First-principles data

2H-AlN, defect pair of zinc substituting for aluminum and zirconium substituting for aluminum, charge +1, spin 1/2, about Cs symmetry, nucleus: Al with 4 N at 1.87 to 1.90 Å, 1.9 Å from the atom with the most spin
functional: DD-PBE0 on HSE06 geometries
quadrupole coupling eQVzz/h of ²⁷Al: 4.65 MHz
net spin on the atom (in its Voronoi cell): -0.002 electrons

α-Al2O3 (space group No. 167), defect pair of hafnium substituting for aluminum and lanthanum substituting for aluminum, charge 0, spin 1/2, about C3 symmetry, nucleus: Al with 6 O at 1.82 to 1.99 Å, 2.89 Å from the atom with the most spin, mean of 3 alike
functional: HSE06
quadrupole coupling eQVzz/h of ²⁷Al: 4.21 MHz
field-gradient asymmetry η: 0.66
net spin on the atom (in its Voronoi cell): 0.002 electrons
net s spin on the atom (in its PAW sphere): 0.001 electrons
net d spin on the atom (in its PAW sphere): 0.001 electrons